First-principles data

PBEsol + Boltzmann transport with a constant mean free path gives mitrofanovite Pt3Te4 (R-3m) (r2SCAN lattice parameters and atomic positions) (remark: not checked against measurements; without dispersion, so weakly bound layers or chains may lie too far apart) a transverse Lorentz-force magnetoresistance Δρ/ρ (mean over three axes, B × MFP = 100 T nm) of 1.5 %, a transverse Lorentz-force magnetoresistance Δρ/ρ (mean over three axes, B × MFP = 1000 T nm) of 45 %, an ordinary (orbital) longitudinal magnetoresistance averaged over three axes at a field–mean-free-path product of 100 T nm of 1.4 % and an ordinary (orbital) longitudinal magnetoresistance averaged over three axes at a field–mean-free-path product of 1000 T nm of 47 %. LAK + Boltzmann transport with a constant mean free path predicts that Ni2NbSn (Fm-3m) (r2SCAN structure) (remark: not checked against measurements; the lattice has imaginary phonons at 295 K in one or more functionals) has a transverse Lorentz-force magnetoresistance Δρ/ρ (mean over three axes, B × MFP = 100 T nm) of 0.25 %, a transverse Lorentz-force magnetoresistance Δρ/ρ (mean over three axes, B × MFP = 1000 T nm) of 9.2 %, an ordinary (orbital) longitudinal magnetoresistance averaged over three axes at a field–mean-free-path product of 100 T nm of 0.26 % and an ordinary (orbital) longitudinal magnetoresistance averaged over three axes at a field–mean-free-path product of 1000 T nm of 11 %.